Computed values

When KNa5H4F2 in Cm is calculated with RPA@r2SCAN, the formation enthalpy is -1.18 eV/atom. We ran HSE06 on Ti3MoIr2 in Cmmm (remark: doubtful: it includes the strain energy of another functional's geometry) and found that its formation enthalpy is -0.90 eV/atom. When MgZn3S3Te in Amm2 is calculated with PBEsol, the formation enthalpy is -0.84 eV/atom. We ran r²SCAN on Rb2SeBr4I2 in C2/m and found that its formation enthalpy is -1.09 eV/atom. When Rb2NaTcO4 in I-4 is calculated with HSE06, the formation enthalpy is -1.60 eV/atom. We ran LAK on CsYSTe in R3m and found that its formation enthalpy is -1.83 eV/atom. We ran r²SCAN on MgWPt2 in P4/mmm and found that its formation enthalpy is -0.52 eV/atom. We ran AM05 on Ti3Si in Cmcm (remark: doubtful: it includes the strain energy of another functional's geometry) and found that its formation enthalpy is -0.54 eV/atom. When YTl2BiSe2S2 in P2/m is calculated with PBEsol, the formation enthalpy is -0.93 eV/atom. We ran N12 on HfTiSi in P4/nmm and found that its formation enthalpy is -0.95 eV/atom. When TaW2B6 in R-3m is calculated with PET-OMAD-S (machine-learned potential), the formation enthalpy is -0.33 eV/atom. When Li2CdTi6C3 in Cm is calculated with PBEsol, the formation enthalpy is -0.49 eV/atom. When SrGaTaO5 in C2/c is calculated with TM, the formation enthalpy is -2.75 eV/atom. When Mg4NbS3O2 in Cm is calculated with MACE-MPA-0 (machine-learned potential), the formation enthalpy is -1.47 eV/atom. When Ti4As5 in I4/m is calculated with r2SCAN+SOC, the formation enthalpy is -0.87 eV/atom. We ran LDA on TaCu3 in P63/mmc and found that its formation enthalpy is 0.15 eV/atom.